Simulation summary

When the (10-11) face of magnesium chromium fluoride MgCrF6 (No. 148) (outermost layer a half-occupied layer of Mg, subsurface F) is calculated with r²SCAN+U, the filled surface-state position with respect to the VB maximum is 0.46 eV and the azimuthally averaged tensile surface stress is -0.7 N/m.

We ran r²SCAN+rVV10 on the (1 1 0) face of Mg(NH3)(H5BN)2 (No. 14) (outermost layer a half-occupied layer of H, subsurface a half-occupied layer of H, HB, 2 H (out of H2B), a half-occupied layer of N2H4, a half-occupied layer of H, a half-occupied layer of N2H4, B (out of H2B), a half-occupied layer of H, 2 H, 2 H, MgN2, a half-occupied layer of H and MgH2) and found that its filled surface-state position with respect to the VB maximum is 0.72 eV, its unoccupied surface-state position below the conduction band edge is 0.28 eV and its azimuthally averaged tensile surface stress is 0.1 N/m.

We ran r2SCAN on the (10-10) face of lanthanum cobalt indium sulfide La3CoInS7 (No. 173) (outermost layer a half-occupied layer of Co, subsurface S) and found that its filled surface-state position with respect to the VB maximum is 0.37 eV and its azimuthally averaged tensile surface stress is -0.3 N/m.

When the (1 0 0) face of cesium palladium hydride Cs2PdH4 (No. 136) (outermost layer H, subsurface Cs2PdH2) is calculated with r²SCAN+rVV10, the filled surface-state position with respect to the VB maximum is 0.29 eV and the azimuthally averaged tensile surface stress is 0.1 N/m.

When the (0 1 1) face of Ga(SO4)F (No. 2) (outermost layer O, subsurface S) is calculated with r2SCAN, the filled surface-state position with respect to the VB maximum is 1.09 eV and the azimuthally averaged tensile surface stress is 1.1 N/m.

We ran r2SCAN on the (01-18) face of calcite-type AlBO3 (No. 167) (outermost layer O, subsurface AlBO) and found that its filled surface-state position with respect to the VB maximum is 0.97 eV, its unoccupied surface-state position below the conduction band edge is 0.85 eV and its azimuthally averaged tensile surface stress is 0.9 N/m.

When the (1 1 0) face of orthorhombic perovskite GdGaO3 (outermost layer O, subsurface a half-occupied layer of O and Gd) is calculated with r2SCAN, the filled surface-state position with respect to the VB maximum is 0.57 eV, the unoccupied surface-state position below the conduction band edge is 0.39 eV and the azimuthally averaged tensile surface stress is -0.1 N/m.

We ran r2SCAN on the (1 0 0) face of calcium titanium oxide Ca2TiO4 (No. 139) (outermost layer Ca2TiO4, subsurface Ca2TiO4) and found that its filled surface-state position with respect to the VB maximum is 0.19 eV and its azimuthally averaged tensile surface stress is 1.4 N/m.

We ran r2SCAN on the (2 1 0) face of ordered BaZr0.5Ti0.5O3 (No. 225) (outermost layer a half-occupied layer of Ba2O2, subsurface ZrTiO4) and found that its filled surface-state position with respect to the VB maximum is 0.19 eV and its azimuthally averaged tensile surface stress is -0.1 N/m.

We ran r2SCAN on the (10-10) face of Sn6SiO8 (No. 186) (outermost layer Sn, subsurface O) and found that its filled surface-state position with respect to the VB maximum is 0.27 eV and its azimuthally averaged tensile surface stress is -0.8 N/m.

We ran r²SCAN+U on the (1 1 -1) face of thortveitite-type Mn2P2O7 (outermost layer a half-occupied layer of O, subsurface O and Mn) and found that its filled surface-state position with respect to the VB maximum is 0.74 eV, its unoccupied surface-state position below the conduction band edge is 0.16 eV and its azimuthally averaged tensile surface stress is 0.5 N/m.

When the (2 2 -1) face of C10H10Cl4MnN2 (No. 15) (outermost layer H (out of HCl), subsurface a half-occupied layer of H, Cl (out of HCl) and CH) is calculated with r²SCAN+rVV10, the filled surface-state position with respect to the VB maximum is 0.15 eV, the unoccupied surface-state position below the conduction band edge is 0.24 eV and the azimuthally averaged tensile surface stress is 0.3 N/m.

We ran r2SCAN on the (01-12) face of ordered Ga1.5Al0.5O3 (No. 148) (outermost layer 2 O, subsurface GaAl, 2 O and 2 Ga) and found that its filled surface-state position with respect to the VB maximum is 0.84 eV, its unoccupied surface-state position below the conduction band edge is 0.29 eV and its azimuthally averaged tensile surface stress is 0.8 N/m.

When the (0 1 0) face of magnesium mercury sulfide MgHg2S3 (No. 36) (outermost layer S, subsurface MgHg2S2) is calculated with r²SCAN+rVV10, the filled surface-state position with respect to the VB maximum is 0.12 eV and the azimuthally averaged tensile surface stress is 0.0 N/m.

We ran r2SCAN on the (1 0 2) face of LaZnSbO (No. 129) (outermost layer ZnO, subsurface Sb) and found that its filled surface-state position with respect to the VB maximum is 0.27 eV and its azimuthally averaged tensile surface stress is 0.9 N/m.

We ran r²SCAN+U on the (10-11) face of zinc nickel oxide ZnNiO2 (No. 166) (outermost layer a half-occupied layer of Zn, subsurface O) and found that its filled surface-state position with respect to the VB maximum is 0.38 eV, its unoccupied surface-state position below the conduction band edge is 0.68 eV and its azimuthally averaged tensile surface stress is -0.5 N/m.

We ran r²SCAN+rVV10 on the (1 1 1) face of spinel Dy2CdS4 (outermost layer a half-occupied layer of Dy, subsurface Cd) (remark: 4f levels left out) and found that its filled surface-state position with respect to the VB maximum is 0.19 eV and its azimuthally averaged tensile surface stress is -0.3 N/m.

When the (11-20) face of rhombohedral LaFeO3 (No. 167) (outermost layer 2 O, subsurface O) is calculated with r²SCAN+U, the filled surface-state position with respect to the VB maximum is 0.16 eV and the azimuthally averaged tensile surface stress is 1.7 N/m.

We ran r2SCAN on the (1 1 0) face of zircon-type ZrSiO4 (outermost layer 2 O, subsurface ZrSi) and found that its filled surface-state position with respect to the VB maximum is 0.26 eV, its unoccupied surface-state position below the conduction band edge is 0.14 eV and its azimuthally averaged tensile surface stress is 3.0 N/m.

When the (1 0 2) face of Na2BeGeO4 (No. 14) (outermost layer NaO, subsurface Na) is calculated with r2SCAN, the filled surface-state position with respect to the VB maximum is 0.54 eV and the azimuthally averaged tensile surface stress is 0.7 N/m.

We ran r²SCAN+U on the (0 0 1) face of FeVO4·H2O (No. 2) (outermost layer O, subsurface O and FeH2) and found that its filled surface-state position with respect to the VB maximum is 0.11 eV and its azimuthally averaged tensile surface stress is 1.2 N/m.

We ran r2SCAN on the (1 0 0) face of normal spinel Mg2TiO4 (outermost layer a half-occupied layer of Mg2O4, subsurface Ti) and found that its filled surface-state position with respect to the VB maximum is 1.33 eV, its unoccupied surface-state position below the conduction band edge is 0.21 eV and its azimuthally averaged tensile surface stress is -1.1 N/m.

When the (0 1 0) face of Fe(SeO3)F (No. 14) (outermost layer F (out of O2F), subsurface a half-occupied layer of Fe, Se, O, O2F, 2 O (out of O2F) and O) is calculated with r²SCAN+U, the filled surface-state position with respect to the VB maximum is 0.26 eV and the azimuthally averaged tensile surface stress is -0.4 N/m.

We ran r²SCAN+U on the (0 1 0) face of tin vanadium oxide SnVO4 (No. 65) (outermost layer O, subsurface SnVO2) and found that its filled surface-state position with respect to the VB maximum is 0.36 eV, its unoccupied surface-state position below the conduction band edge is 0.14 eV and its azimuthally averaged tensile surface stress is 0.9 N/m.

We ran r²SCAN+U on the (11-20) face of 6H-Ba3Cr2MoO9 (outermost layer 2 O, subsurface O) and found that its filled surface-state position with respect to the VB maximum is 0.20 eV and its azimuthally averaged tensile surface stress is 0.2 N/m.

When the (1 1 0) face of orthorhombic BaNb2O6 (No. 20) (outermost layer NbO2, subsurface BaNbO3) is calculated with r2SCAN, the filled surface-state position with respect to the VB maximum is 0.70 eV and the azimuthally averaged tensile surface stress is -0.4 N/m.

When the (0 1 0) face of lanthanum aluminum oxide La3AlO6 (No. 36) (outermost layer 2 O, subsurface O) is calculated with r2SCAN, the filled surface-state position with respect to the VB maximum is 0.47 eV, the unoccupied surface-state position below the conduction band edge is 0.48 eV and the azimuthally averaged tensile surface stress is 1.9 N/m.

We ran r2SCAN on the (0 1 0) face of calcium rhodium niobium oxide Ca2RhNbO6 (No. 14) (outermost layer a half-occupied layer of O, subsurface a half-occupied layer of O, Ca, O, RhNb, O, Ca, 2 O, 2 O and Ca) and found that its filled surface-state position with respect to the VB maximum is 0.33 eV, its unoccupied surface-state position below the conduction band edge is 0.59 eV and its azimuthally averaged tensile surface stress is -1.0 N/m.

We ran r²SCAN+U on the (0 0 1) face of VP2O7 (No. 4) (outermost layer O (out of PO2), subsurface PO (out of PO2) and O) and found that its filled surface-state position with respect to the VB maximum is 0.17 eV and its azimuthally averaged tensile surface stress is -0.3 N/m.

We ran r2SCAN on the (0 1 1) face of Ba3Si2B6O16 (No. 2) (outermost layer a half-occupied layer of Ba, subsurface B) and found that its filled surface-state position with respect to the VB maximum is 0.52 eV and its azimuthally averaged tensile surface stress is 0.0 N/m.

When the (21-30) face of scandium fluoride ScF3 (No. 191) (outermost layer a half-occupied layer of ScF, subsurface F) is calculated with r2SCAN, the filled surface-state position with respect to the VB maximum is 0.75 eV and the azimuthally averaged tensile surface stress is 0.6 N/m.

When the (1 1 0) face of C2H6KN4O4P (No. 43) (outermost layer H, subsurface O, N, C (out of CH2), 2 H (out of CH2), H, ON, OH2, 2 N and O) is calculated with r²SCAN+rVV10, the filled surface-state position with respect to the VB maximum is 0.33 eV, the unoccupied surface-state position below the conduction band edge is 0.20 eV and the azimuthally averaged tensile surface stress is 0.2 N/m.